First-principles data

When Hf2Zr4In3C3 (space group C2/c) is calculated with r²SCAN, the nearest-neighbour Hf–C distance is 2.26 Å, the nearest-neighbour Zr–C distance is 2.30 Å and the nearest-neighbour Hf–In distance is 3.16 Å. We ran r²SCAN on SmRuGe (space group P4/nmm) and found that its nearest-neighbour Ru–Ge distance is 2.52 Å and its nearest-neighbour Sm–Ru distance is 2.99 Å. We ran r²SCAN on La2MgSnC (space group P4/mmm) and found that its nearest-neighbour Mg–C distance is 2.24 Å, its nearest-neighbour La–C distance is 2.65 Å and its nearest-neighbour La–Sn distance is 3.47 Å. We ran r²SCAN+rVV10 on Rb3BS3 (space group P2_1/c) and found that its nearest-neighbour B–S distance is 1.83 Å, its nearest-neighbour Rb–B distance is 3.20 Å and its nearest-neighbour Rb–S distance is 3.27 Å. We ran r²SCAN on Pd3VS4 (space group P-43m) and found that its nearest-neighbour V–S distance is 2.21 Å and its nearest-neighbour Pd–S distance is 2.38 Å. We ran r²SCAN on CeRhZn (space group Pnma) and found that its nearest-neighbour Rh–Zn distance is 2.63 Å and its nearest-neighbour Ce–Rh distance is 2.78 Å. We ran r²SCAN on MnIn4 (space group Im-3m) and found that its nearest-neighbour Mn–In distance is 2.70 Å. When tin ditelluride (space group R-3m) is calculated with r²SCAN+rVV10, the nearest-neighbour Sn–Te distance is 2.97 Å. We ran r²SCAN on K3Cu8Se6 (space group C2/m) and found that its nearest-neighbour Cu–Se distance is 2.36 Å and its nearest-neighbour K–Se distance is 3.31 Å. When Hf (space group Cmcm) is calculated with r²SCAN, the shortest Hf–Hf bond length is 2.89 Å. We ran r²SCAN+U on PuGeF7 (space group P2_1) and found that its nearest-neighbour Ge–F distance is 1.79 Å and its nearest-neighbour Pu–F distance is 2.28 Å. We ran r²SCAN on dysprosium ruthenate (space group Fd-3m) and found that its nearest-neighbour Ru–O distance is 2.00 Å and its nearest-neighbour Dy–O distance is 2.20 Å. When vanadium pentafluoride (space group P2_12_12_1) is calculated with r²SCAN+rVV10, the nearest-neighbour V–F distance is 1.70 Å. When Ca2MgPt4Si3 (space group P-4m2) is calculated with r²SCAN, the nearest-neighbour Pt–Si distance is 2.36 Å, the nearest-neighbour Mg–Pt distance is 2.55 Å and the nearest-neighbour Ca–Pt distance is 3.17 Å. We ran r²SCAN on terbium metal (space group Im-3m) and found that its shortest Tb–Tb bond length is 3.48 Å. When Cs2NaNdBr6 (space group Fm-3m) is calculated with r²SCAN+rVV10, the nearest-neighbour Na–Br distance is 2.83 Å, the nearest-neighbour Nd–Br distance is 2.86 Å and the nearest-neighbour Cs–Br distance is 4.02 Å. When Ti2V (space group Cmmm) is calculated with r²SCAN, the shortest Ti–Ti bond length is 2.70 Å and the nearest-neighbour Ti–V distance is 2.73 Å. When SrPH (space group R3m) is calculated with r²SCAN, the nearest-neighbour P–H distance is 1.44 Å and the nearest-neighbour Sr–H distance is 2.70 Å. When C16H15BrN2OS2 (space group P-1) is calculated with r²SCAN+rVV10, the nearest-neighbour C–Br distance is 1.91 Å. When Ni5Pt6Ge (space group Immm) is calculated with r²SCAN, the nearest-neighbour Ni–Pt distance is 2.58 Å and the nearest-neighbour Pt–Ge distance is 2.62 Å. We ran r²SCAN on ScCr2Pd9 (space group P4/mmm) and found that its nearest-neighbour Cr–Pd distance is 2.74 Å, its shortest Pd–Pd bond length is 2.76 Å and its nearest-neighbour Sc–Pd distance is 2.77 Å. When TlCuPu2Se4 (space group Cmcm) is calculated with r²SCAN+rVV10, the nearest-neighbour Cu–Se distance is 2.43 Å, the nearest-neighbour Pu–Se distance is 2.86 Å and the nearest-neighbour Tl–Se distance is 3.26 Å. We ran r²SCAN on Mg3IrIn (space group P2_1/m) and found that its shortest Mg–Mg bond length is 2.68 Å, its nearest-neighbour Mg–Ir distance is 2.78 Å and its nearest-neighbour Ir–In distance is 2.86 Å. When Ba4InSb4 (space group P4_2/nmc) is calculated with r²SCAN+rVV10, the nearest-neighbour In–Sb distance is 2.85 Å and the nearest-neighbour Ba–In distance is 3.45 Å. When HfNbTe4 (space group P2/m) is calculated with r²SCAN+rVV10, the nearest-neighbour Nb–Te distance is 2.82 Å and the nearest-neighbour Hf–Te distance is 2.86 Å. When Zr2NiRuBi2 (space group I-42d) is calculated with r²SCAN, the nearest-neighbour Ni–Bi distance is 2.71 Å and the nearest-neighbour Zr–Ru distance is 2.73 Å. We ran r²SCAN on TiFeAs (space group Pnma) and found that its nearest-neighbour Fe–As distance is 2.42 Å and its nearest-neighbour Ti–As distance is 2.59 Å. We ran r²SCAN on Cs3VF8 (space group P6_3mc) and found that its nearest-neighbour V–F distance is 1.78 Å and its nearest-neighbour Cs–F distance is 2.68 Å. When Li6Sr3Pb5 (space group Immm) is calculated with r²SCAN, the nearest-neighbour Li–Pb distance is 2.86 Å and the nearest-neighbour Li–Sr distance is 3.41 Å. When LiScPdAl (space group F-43m) is calculated with r²SCAN, the nearest-neighbour Li–Al distance is 2.75 Å, the nearest-neighbour Li–Sc distance is 2.75 Å and the nearest-neighbour Sc–Pd distance is 2.75 Å. We ran r²SCAN on Ba2UO2(PO4)2 (space group P-1) and found that its nearest-neighbour P–O distance is 1.51 Å, its nearest-neighbour U–O distance is 1.80 Å and its nearest-neighbour Ba–O distance is 2.63 Å. When Sr2Pt4AgSi3 (space group P-4m2) is calculated with r²SCAN, the nearest-neighbour Pt–Si distance is 2.35 Å, the nearest-neighbour Pt–Ag distance is 2.64 Å and the nearest-neighbour Sr–Pt distance is 3.25 Å.